First-principles data

[HSE06 on r2SCAN geometries] amorphous InGaZnO₄ cooled from the melt at 270 K/ps, In atom (bonded to 6 O; 3.69 Å from the defect) at an O vacancy holding two H (charge +2; as one H on metal and a hydroxyl; the missing O was bonded to 1 In, 1 Ga and 2 Zn; nearest metals Ga at 1.8 Å, Zn at 2.1 Å, In at 2.3 Å, Zn at 2.5 Å and Zn at 3.3 Å) (remark: such values missed their lab check, which had only other elements; a learned potential made the glass): quadrupole coupling C_Q of ¹¹⁵In = 180 MHz